First-principles data

[PBEsol] rhombohedral CdAlPS (R3m): electron effective mass = 0.17 m0
[WC] triclinic LiInSnTe3Se (P1) (remark: doubtful): electron effective mass = 0.12 m0
[r2SCAN] rhombohedral AuSnAs (R3m) (remark: doubtful): electron effective mass = 0.08 m0
[GAM] trigonal AlSbSiS (P3m1) (remark: doubtful): electron effective mass = 0.28 m0
[MGGAC] tetragonal SrMg5N2Sb2 (I4/mmm): electron effective mass = 0.17 m0
[r2SCAN] rhombohedral Cd3Hg2Zn2S7 (R3m): electron effective mass = 0.12 m0
[AM05] orthorhombic Mg4HgSe2Te3 (Imm2): electron effective mass = 0.14 m0
[r2SCAN-L] monoclinic Cd4Mg2Se5Te (Cm): electron effective mass = 0.14 m0
[r2SCAN-L] BaAsH (R3m): electron effective mass = 0.44 m0
[SCAN+rVV10] CdSnGeO4 (Pmc21): electron effective mass = 1.56 m0
[PBEsol] CaMg5P4 (P-3m1): electron effective mass = 0.41 m0
[PBEsol] Rb2Au2SeS3 (Amm2): electron effective mass = 0.66 m0
[SG4] rhombohedral Zn2ScAl3O8 (R-3m): electron effective mass = 0.35 m0
[LMBJ] monoclinic LuYTl2Te3S (Pm) (remark: doubtful): electron effective mass = 0.97 m0
[mBEEF] trigonal MgZn2S2Te (P3m1): electron effective mass = 0.22 m0
[HSE06] YBiO4 (P2/c): electron effective mass = 0.40 m0